Task: estimate the r²SCAN+rVV10 result for Rh (111) in contact with tetragonal zirconia-type HfO2 (001).
Answer: interfacial distance 1.96 Å

Task: estimate the r2SCAN result for NiGe(101)/Ge(111) contact with Al dopant atoms on interfacial Ge sites (1.79×10¹⁴ per cm²) (remark: an idealized interface; this method failed its lab check).
Answer: ΔE_seg (bulk Ge → interface) -1.02 eV, ΔE_seg (NiGe bulk → interface) -0.26 eV, partition energy ΔE_part (NiGe − Ge) -0.77 eV and change in n-type Schottky barrier height (doped − undoped) 0.03 eV

Task: estimate the r²SCAN+rVV10 with HSE06 band edges result for Fm-3m HfO2(110) on P2/c NiWO4(120).
Answer: band offset VBM(film) − VBM(substrate) 0.55 eV and band offset CBM(film) − CBM(substrate) 2.09 eV

Task: estimate the dielectric-dependent PBE0 result for a-Hf0.8Si0.2O2 on top of Si (remark: a learned potential made the glass; this method failed its lab check).
Answer: computed forbidden gap width of the dielectric 6.599 eV

Q: What does r2SCAN give for a Ru3Ba gate on a-ZrO2 (remark: a learned potential made the glass)?
A: The electrode work function (WF) after interface cleavage is 2.368 eV and the work of separation with slabs frozen at the interface geometry is 1.975 J/m2.

Task: estimate the r2SCAN result for a Mo3Ru gate on a-Al2O3 (remark: a learned potential made the glass; this method failed a lab check: effective work function on HfO₂).
Answer: EWF 4.097 eV

Q: What does r2SCAN give for a Ni2Si/SiGe (001) Schottky contact?
A: The specific interface energy γi is 1.24 J/m2.

Task: estimate the r²SCAN+rVV10 result for a Pd20Te7 (01-12) (R-3)/NaInS2 (10-14) (R-3m) stack.
Answer: minimum atom–atom distance between film and substrate 2.35 Å and interface dipole Δ 0.39 eV

Q: What does HSE06 with spin–orbit coupling give for a GaAs/Sn0.0625Ge0.9375 heterostructure, pseudomorphic on GaAs(110) (remark: this method failed a lab check: barrier for electrons)?
A: The band offset CBM(second layer) − CBM(first layer) is -0.096 eV.

Q: What does r²SCAN+rVV10 give for Fe (110) in contact with Zr-terminated ZrB2 (0001)?
A: The W_sep is 4.63 J/m2, the effective work of adhesion min(W_sep, 2γ_metal) is 4.63 J/m2, the contact angle is 51 ° and the interfacial distance is 2.44 Å.

Task: estimate the r²SCAN+rVV10 result for Pm-3m YbIn(111) on P63/mmc Os(0001).
Answer: W_sep 3.04 J/m2, minimum atom–atom distance between film and substrate 2.78 Å and contact potential difference Φ(film) − Φ(substrate) -1.30 eV

Task: estimate the HSE06 with spin–orbit coupling result for InP/In0.9375Al0.0625As0.125P0.875 on InP(001).
Answer: band offset CBM(second layer) − CBM(first layer) 0.026 eV, band offset VBM(first layer) − VBM(second layer) -0.049 eV, computed band gap of the first layer 1.384 eV and computed band gap of the second layer 1.362 eV

Task: estimate the r2SCAN result for a TaNi2/Ge (001) Schottky contact.
Answer: specific interface energy γi 0.74 J/m2

Task: estimate the r²SCAN+rVV10 with HSE06 band edges result for BaTiO3 (11-20) (R3m) on top of Ba3As14 (010) (P21/c).
Answer: band offset VBM(film) − VBM(substrate) -2.27 eV and band offset CBM(film) − CBM(substrate) -0.36 eV

Task: estimate the r²SCAN+rVV10 result for MgGeAs2 (110) (I-42d) on top of AgInS2 (110) (I-42d), lattice match 3 (remark: this method missed its lab check).
Answer: band offset VBM(film) − VBM(substrate) 0.46 eV and band offset CBM(film) − CBM(substrate) 0.89 eV

Task: estimate the a dielectric-dependent hybrid with spin–orbit coupling result for a SrZrO3/KTaO3 heterostructure, pseudomorphic on KTaO3(001) (remark: this method failed a lab check: barrier for electrons).
Answer: band offset CBM(second layer) − CBM(first layer) -1.910 eV